{"compound": "GdMnSb₂O₈", "space_group": "P2", "method": "GGA-PBEsol", "average nearest-neighbor distance around Gd (CN = 6) [angstrom]": 2.270, "average nearest-neighbor distance around Mn (CN = 6) [angstrom]": 2.079}